compound & symmetry & case & method & result \\
\hline
chalcopyrite ZnSiAs₂ & I4̄2d & - & r2SCAN meta-GGA & volume per atom 21.5 Å3/atom \\
CoRb₃H₆ & Fm3̄m & at 3 GPa & DFT (PBEsol) & calculated bandgap energy 2.10 eV \\